Within DFT (PBEsol), tantalum(V) oxide (space group Cmmm) (uniaxial strain ∥ [100]: +3%) is found to have a d<sub>max</sub> from O to its first coordination shell of 2.166 Å and a mean lateral strain ε<sub>lat</sub> of -0.808 %.